monoclinic ZrO2 in No. 14, lanthanum–tantalum complex (LaZr–TaZr), charge +1, spin 1/2, about C1 symmetry, nucleus: Zr with 7 O at 2.01 to 2.38 Å, 2.22 Å from the atom with the most spin
functional: PBEsol on HSE06 geometries
remark: not checked against measurements; a lower, rearranged state exists
C_Q(⁹¹Zr): 26.8 MHz

ordered Hf0.5Zr0.5O2 in No. 7, gallium–yttrium complex (GaHf–YHf), polar orthorhombic phase, Hf and Zr in alternate (001) planes, charge -1, spin 1/2, about C1 symmetry, nucleus: Zr with 7 O at 2.02 to 2.27 Å, 2.27 Å from the atom with the most spin
functional: DD-PBE0 on HSE06 geometries
remark: a lower, rearranged state exists
C_Q(⁹¹Zr): -34.7 MHz
spin-up minus spin-down electron count in the atom's Voronoi cell: -0.008 electrons